transition-state theory on PBEsol gives an isolated Nb adatom at the B-type step (triangular microfacet) on Pt(111) (remark: the same calculation in r2SCAN+rVV10 missed its lab check on barriers; the adatom is metastable, as it's lower once it enters or rearranges the surface) a hop frequency per pathway for crossing the descending step at 25 °C of 0.0045 s⁻¹, a hop frequency per pathway for crossing the descending step at 100 °C of 4.4 s⁻¹, a hop frequency per pathway for crossing the descending step at 250 °C of 11000 s⁻¹ and a hop frequency per pathway for crossing the descending step at 400 °C of 880000 s⁻¹.

RPBE on r²SCAN geometries predicts that aluminum impurity atoms dissolved in Mo3Si (Pm-3n) (rich limits from the elemental reference phases or the onset of spontaneous vacancy formation, neglecting secondary compound phases) (remark: not checked against measurements; this route is in doubt) has a Mo-rich equilibrium activation enthalpy of interstitial diffusion, with its most stable site as the zero of energy of 7.96 eV and a Si-rich equilibrium activation enthalpy of interstitial diffusion, with its most stable site as the zero of energy of 6.74 eV.

r²SCAN on r²SCAN+rVV10 geometries predicts that an S atom (bonded to H and C, and to Al of the surface; donating an H bond to F) of intact adsorbed EtSH on F-covered AlN(0001) (3 F per 4 topmost Al) (adsorbate coverage of 1.00 per nm²) (remark: the slab has an unscreened polarization field; a bond of the surface opens) has an atoms-in-molecules (AIM) charge on S in the ground state of -0.22 e, a final-state Bader charge of S, including the core-hole charge of -0.18 e and an extra electrons in the adsorbate's Bader volumes with the core hole relative to the ground state (overestimate of charge transfer) of 0.21.

harmonic transition-state theory on r²SCAN+rVV10//rev-vdW-DF2 predicts that the reaction Ti(CH3CH(CH2)O)* → Ti* + CH3CH(CH2)O* on Si/Ti-terminated C54-TiSi2(131) (axes a < b < c) (remark: the same calculation in rev-vdW-DF2 missed its lab check on barriers) has a 200 °C forward rate constant, log10(k/s⁻¹) of 0.7, a 300 °C forward rate constant, log10(k/s⁻¹) of 2.7, a 400 °C forward rate constant, log10(k/s⁻¹) of 4.1 and a log10 of the backward rate constant in site⁻¹ s⁻¹ at 300 °C and unit coverages of 8.3.

LAK on r²SCAN geometries gives an O atom (bonded to 2 In and 2 Ga; 2.76 Å from the defect) at an O vacancy holding one H (charge +1; as H on metal; the missing O was bonded to 1 In and 3 Ga; nearest metals Ga at 1.9 Å, Ga at 2.1 Å, Ga at 2.5 Å, In at 2.5 Å and Ga at 3.2 Å) in amorphous In-Ga-Zn oxide (In:Ga:Zn = 1:4:1) (remark: such values missed their lab check; a learned potential made the glass) a ¹⁷O quadrupole coupling constant (C_Q) of 3.30 MHz.

r²SCAN+rVV10 gives the band of the bend of OH bonded to Hf (one mode per cell) at the reacting site before the step O-H* + Si2Cl6 → O-Si(SiCl3)Cl2* + HCl (SiCl3 = trichlorosilyl) on hydroxylated (-111) face of monoclinic-phase HfO2 with singly coordinated OH at 2.3 nm⁻² and bridging OH at 2.3 nm⁻² (lateral cell size 1.3 nm²) (remark: not checked against measurements) an IR band intensity per simulation cell (electric field along the surface normal) of 23 km/mol.

HSE06-D3(BJ)//r²SCAN+rVV10 with a ωB97M-V cluster correction predicts that the etch step (*Ge)(*Si)(*SiH)Ge(OH) + H2O(g) → (*Ge)(*SiH)Ge(OH)2 + *SiH (H2O breaking the Ge-Si back bond) on H-terminated Si0.5Ge0.5(100)-(2×1) with one H per dimer atom (Ge bound before reaction to one O (1.81 Å), two Si (2.40 and 2.48 Å) and another Ge (2.45 Å), of which the 2.40 Å bond breaks, 1.22 nm² in-plane cell) (remark: not checked against measurements; one random arrangement of the alloy) has an adsorption energy E_ads before reaction (negative = exothermic) of -0.47 eV and a ΔE (separated reactants → product) of 0.29 eV.

DD-RSH-CAM predicts that a substitutional Au impurity at the Ti site in tetragonal TiPbO3 (P4mm) has a nearest-neighbor Au-O distance (charge state +1) of 1.91 angstrom, a distance of the Au atom from the lattice site, charge +1 of 0.39 angstrom, a nearest-neighbor Au-O distance (charge state 0) of 1.98 angstrom, a distance of the Au atom from the lattice site, charge 0 of 0.25 angstrom, a nearest-neighbor Au-O distance (charge state -1) of 1.98 angstrom and a distance of the Au atom from the lattice site, charge -1 of 0.26 angstrom.

RPBE//rev-vdW-DF2 predicts that the reaction SiH3Cl* → SiH2Cl* + H* on Si-terminated PtSi(011) (axes b < a < c) precovered with 5.1 F per nm² (simulation cell of 1.58 nm² in the surface plane) (remark: the reactant is unbound in this method, so this means little; the top lies below the separated reactants or products) has an activation energy from the adsorbed reactant of 0.65 eV.

hybrid DFT (HSE06) gives a substitutional Cl impurity at the O site complexed with a substitutional La impurity at the Al site in corundum (Al2O3) (charge 0, spin 1/2, about C1 symmetry, nucleus: Al with 6 O at 1.80 to 2.03 Å, 4.9 Å from the atom with the most spin) (remark: this charge is never the stable one) a ²⁷Al nuclear quadrupole coupling constant (NQCC) of -6.13 MHz, a η of 0.75, a Voronoi atomic spin population ρ of 0.008 electrons, a Ns↑ − Ns↓ in the atom's PAW sphere of 0.004 electrons, a spin-up minus spin-down p occupation in the atom's PAW sphere of 0.002 electrons and a d contribution to the site's PAW-sphere spin magnetisation of 0.001 electrons.

PBEsol with a finer k-mesh on r²SCAN+rVV10 geometries predicts that the Ru/o-Hf0.5Zr0.5O2/Ru stack in short circuit ((111)-oriented Pca2_1 film, (0001)-oriented metal) (6 cation planes thick, ordered alloy, hcp Ru strained to fit the film, abrupt single-domain model, polarization relative to cubic fluorite, Nb replacing the metal in the top electrode's first plane, P pointing toward the top interface) (remark: the same calculation in HSE06 missed its lab check; the film became distorted at an interface) has a Φn (P pointing away from the interface) of 1.50 eV, a Φn (P pointing toward the interface) of 1.01 eV, a hole barrier Φh at the interface with negative bound polarization charge of 2.52 eV and a hole barrier height for polarization directed toward the interface of 3.01 eV.

HISS gives Si substituting for Hf near the interface of orthorhombic-phase Hf0.5Zr0.5O2(100) on amorphous SiO2 (4.5 Å on the Hf0.5Zr0.5O2 (orthorhombic) side of interface 1, site bonded to 7 oxygen atoms) (remark: one site in one model; the same calculation in HSE06 missed its lab check) an effective correlation energy U (negative for negative-U behavior), charge state -1 of -0.16 eV.

r²SCAN on r²SCAN+rVV10 geometries predicts that reacted ZnEt2 (split into C2H5Zn (on O) and C2H5 (on Zn)) on hydroxyl-terminated wurtzite ZnO(0001) with bridging OH at a surface density of 5.6 nm⁻² (adsorbate coverage of 0.92 per nm²) (remark: the slab has an unscreened polarization field; other products may be lower) has a change in vacuum level on adsorption (after minus before) of 1.29 eV.

RPBE gives diffusion of the pair of substitutional S and a vacancy on Ni sites along the (110) twin boundary in MnP-type NiSi (remark: not checked against measurements) an E_seg relative to the same defect in bulk NiSi (negative = bound) of -0.82 eV.

rev-vdW-DF2 gives the reaction Ru(chd)(CO)3(g) + 2 O2(g) → Ru(s) + C6H6(g) + 3 CO2(g) + H2O(g) (chd: 1,3-cyclohexadiene) (remark: this method missed its lab check, putting depositions too far uphill) an electronic reaction energy ΔEr of -9.40 eV, a ΔG at 200 °C with each gas at 1 bar of -10.47 eV, a ΔG at 300 °C with each gas at 1 bar of -10.69 eV and a ΔG at 400 °C with each gas at 1 bar of -10.92 eV.

PBE0-D3(BJ)/SMD//B3LYP-D4 predicts that the cleavage of the Si–N bond in the silicon nitride model cluster Si(NH2)(OH)2-N(SiH3)2 by aqueous OH⁻ in the presence of N(CH3)4⁺ (3 additional explicit water molecules, 1 M preassociated etchant, associative pathway) (remark: this method missed its lab check; in ωB97M-V/SMD it lies below a neighboring minimum, so is no barrier from that side) has a Gibbs energy ΔG of transition state 3 (hydrogen transfer step) with respect to infinitely separated reactants at 25 °C of 0.5 kJ/mol.

DFT (r2SCAN) gives an oxygen divacancy in rhombohedral AlLaO3 (q = +2) (remark: the vacancy's electrons may be shared out unevenly) an atoms-in-molecules (AIM) charge of one aluminum atom 1.4 Å from the defect's center of 1.48 e, an average partial charge from Bader analysis of 2 oxygen atoms 2.3 Å away from the defect center of -1.59 e, an atoms-in-molecules (AIM) charge of one lanthanum atom 2.3 Å from the defect's center of 2.04 e, an average partial charge from Bader analysis of 2 oxygen atoms 3.0 Å away from the defect center of -1.58 e, an atoms-in-molecules (AIM) charge of one aluminum atom 3.0 Å from the defect's center of 2.45 e and an atoms-in-molecules (AIM) charge of one oxygen atom 3.1 Å from the defect's center of -1.58 e.

optB88-vdW//rev-vdW-DF2 gives the reaction IrCp(CO)2* → Ir(cyclo[CCHCHCHCH])(CO)2* + H* on Ir(111) precovered with 5.6 NH per nm² (simulation cell of 1.61 nm² in the surface plane) (remark: the same calculation in rev-vdW-DF2 missed its lab check on clean surfaces' barriers; the layer rearranges into a lower form than its reference; the layer has a lower arrangement that the search missed; counts from the reactant's rearranged layer; the top may be too high, as its layer is in a higher form than the reactant's; the search may have missed a lower arrangement of the layer) an activation energy from the adsorbed reactant of 1.43 eV.

HISS gives a substitutional F impurity at the N site complexed with a substitutional Mn impurity at the Ga site in wurtzite GaN (P63mc) (spin magnetic moments of 4 and 5 μB in charge states 0 and -1, respectively) (remark: one charge is never the lowest (negative U); may be a broken-symmetry spin state; it has rearranged away from the named sites; this method missed its lab check) a (-/0) defect level above the top of the valence band of 3.43 eV and a (-/0) defect level below the bottom of the conduction band of 0.62 eV.

PBEsol on HSE06 geometries gives C on the Si site complexed with a substitutional Mg impurity at the Si site in 4H-SiC (4H polytype, charge +1, spin 3/2, on the hexagonal site of Si and the quasi-cubic site of Si, about Cs symmetry, nucleus: C with 3 Si at 1.86 Å and 1 Mg at 2.24 Å, 5.23 Å from the atom with the most spin) a ¹³C Fermi contact term a of 9.80 MHz, a b(¹³C) (where A∥ = a + 2b) of 8.63 MHz and a Voronoi atomic spin population ρ of 0.295 electrons.

hybrid DFT (HSE06) predicts that a substitutional C impurity at the B site complexed with a substitutional Si impurity at the B site in hexagonal BN (at the measured lattice, charge +1, spin 1/2, about C1 symmetry, nucleus: B with 3 N at 1.43 to 1.46 Å, 2.64 Å from the atom with the most spin) (remark: in a test radical the isotropic part was over 25% off the all-electron value) has a ¹¹B isotropic HFCC of -1.77 MHz and a ¹¹B anisotropic hyperfine constant b (A∥ = a + 2b) of -0.67 MHz.

HSE06-D3(BJ)//r²SCAN+rVV10 predicts that the reaction SiH3CH3(g) → SiH2CH3* + H* (dissociative adsorption; SiH2CH3 goes to the Ge atom and H to the Sn atom) at the two atoms of one dimer (bare Ge and bare Sn) on otherwise H-covered Ge(001)-2×1 (2.56 nm² cell) (remark: not checked against measurements) has an E_ads before reaction (negative = bound) of -0.62 eV and a reaction energy ΔE, separated reactants → product of -1.53 eV.

ωB97M-V//ωB97X-D3(BJ) gives gaseous SeMe(OtBu) (name: (tert-butoxo)(methyl)selenium) a cation energy change on optimisation from the neutral molecule's geometry of -0.50 eV.

rev-vdW-DF2 gives Rh(CH2CHCH2)(CO)2* → Rh(CO)2* + CH2CHCH2* on Rh(100) (remark: it probably has a faster way to split) a length of the breaking Rh-C bond in the transition state of 3.06 angstrom, a ν_imag of the transition state (magnitude, slab frozen) of 156 1/cm, a Bader charge on the adsorbate in the transition state (net) of -0.37 e and a ZPVE correction to the forward barrier height of -0.05 eV.

DFT (r2SCAN) gives a free-standing 1.17 nm thick (110) film of Nb (Im-3m) (5 atomic layers, with 6.4 F atoms/nm² adsorbed in an ordered layer on the top face) a vertical distance of fluorine above the slab's uppermost atom of 1.38 angstrom and a shortest F–Nb adsorbate–substrate distance of 2.21 angstrom.

HSE06 ΔSCF on r²SCAN+rVV10 geometries predicts that an N atom (in a molecule with no bond to the surface; bonded to 2 C and Zr; one of 4 alike) of intact adsorbed Zr(NMe2)4 on α-cristobalite SiO2(101) slab terminated by 2.4 Me3SiO and 2.4 OH groups per nm² of surface (adsorbate coverage of 0.61 per nm²) (remark: not checked against measurements; one of several forms of this termination) has a N 1s BE shift vs. N bonded to 2 C and Zr in TDMAZ vapor of -0.81 eV.

binary-encounter-Bethe (BEB) theory on G0W0 levels//ωB97X-D3(BJ) gives gaseous SiO (name: silicon monoxide) (remark: not checked against measurements) an electron kinetic energy at the ionisation cross-section peak (E_peak) of 74 eV.

r²SCAN with HSE06 band edges predicts that Mn on Zr's site in HfZrO4 (P-1) (an ordered alloy) (remark: such peaks were too low in GaN; this method missed its lab check on levels) has a PL peak position for radiative hole capture by the -2 charge state of 1.90 eV.

rev-vdW-DF2 predicts that the surface reaction Mo(NH)(PF3)4(ads) → Mo(NH)(PF3)3(ads) + PF3(ads) on Mo/N-terminated β-Mo2N(001) (remark: this method puts whole depositions too far uphill; a bond is so stretched that an adsorbate may be little more than its pieces) has a reaction energy with each species adsorbed separately of -0.38 eV.

r²SCAN-D4/SMD//B3LYP-D4 gives H3O⁺-assisted hydrolysis of the Sn–N bond of Sn(OH)3-NHSn(OH)3 (a model cluster for the oxidized tin nitride surface) in water (3 additional explicit water molecules, 1 M etchant, hydrolysis) (remark: this method missed its lab check; includes the metal's uptake of water; the metal may hold too few waters; forms with a further bridge, which can be much lower, were left out) a Gibbs free energy of the reactant complex relative to the separated reactants at 25 °C of -123.5 kJ/mol and a free energy of the product complex with respect to the isolated reactants at 25 °C of -150.6 kJ/mol.

HSE06 on r²SCAN geometries gives an In atom (with a share of the trapped electrons; neighbours O at 2.16, 2.17 and 2.22 Å; nearest metal In at 3.04 Å; 2.89 Å from the defect) at interstitial H (charge -1; as a hydroxyl; nearest metals Ga at 2.4 Å, Zn at 2.5 Å, In at 2.6 Å, In at 2.8 Å and In at 2.9 Å) in amorphous indium gallium zinc oxide with an atomic ratio of In:Ga:Zn = 3:1:1 (remark: such values missed their lab check, which had only other elements; a learned potential made the glass; it may ionize in a larger cell; metals trap two of the electrons, and in HSE06 such forms are almost never as stable as charge +1; includes a lasting rearrangement of the glass) a ¹¹⁵In NQCC (C_Q) of -166 MHz and a quadrupole asymmetry parameter η of 0.84.

PBEsol on HSE06 geometries predicts that a substitutional Au dopant complexed with the Cr interstitial in diamond cubic Si (charge 0, spin 3/2, about C3v symmetry, nucleus: Si with 4 Si at 2.32 to 2.42 Å and 1 Cr at 2.51 Å, 2.51 Å from the atom with the most spin, mean of 3 alike) (remark: may be spin-contaminated; sensitive to the k-mesh; the isotropic part lacks core polarization) has an isotropic hyperfine constant a(²⁹Si) of 6.86 MHz and an axial component b of the ²⁹Si hyperfine tensor (A∥ = a + 2b) of 1.62 MHz.